Crystal	Symmetry	System	Theory	Conduction band minimum below the vacuum level [eV]
Mg4ZnO5	No. 12	(1 0 0) face, 12.9 Å film	SCAN	3.9
12R-PbI2	No. 166	freestanding sheet, 2 layers	PBE+D3(BJ)	3.8
MgSnN2	No. 160	(11-20) face, 8.4 Å film	DFT-PBE	4.5
Ruddlesden-Popper Ba2PbO4	No. 139	(0 0 1) face, 13.3 Å film	DFT-PBEsol	2.4